Simulation summary

ordered Li$_2$RhAl$_{0.75}$Ga$_{0.25}$ [P$\bar{4}$3m, cubic] by DFT-PBEsol => formation enthalpy -0.45 eV per atom
RbK2Ag3C6 [C2/m] by DFT-r2SCAN => avg. distance from K to its 8 NNs 3.113 Å, avg. distance from Rb to its 8 NNs 3.170 Å
cubic MgO$_2$, Zr substitutional on Mg, 1 in every 8 substituted by DFT-r2SCAN => substitution energy -2.40 eV
YTaN$_2$ [R$\bar{3}$m, rhombohedral], O substitutional on N, 1 in every 14 substituted by SOGGA11 => average DOS within approximately ±0.4 eV of the Fermi level 0.333 states/eV per atom
HgInTeI [P3m1] by r²SCAN+D3(BJ) => elastic constant C$_{44}$ 8.21 GPa, ν$_H$ 0.276
Co$_2$FeAl [Fm$\bar{3}$m, cubic], Ru substitutional on Co, 25% Ru-doped by r²SCAN+rVV10 => average DOS within approximately ±0.4 eV of the Fermi level 0.436 states/eV per atom, electron spin polarization in an energy window around E$_F$ -12.56 %, cell spin magnetic moment 9.381 μ_B, largest single-site spin moment (m$_{max}$) 2.955 μ_B
tetragonal zircon BiVO$_4$ [I4$_1$/amd, tetragonal], Gd substitutional on Bi, 1 in every 6 substituted by DFT-PBEsol => cell spin magnetic moment 7 μ_B, largest single-site spin moment (m$_{max}$) 6.825 μ_B
L21 TiRu$_2$Sn by DFT-r2SCAN => volume 15.3 A^3/atom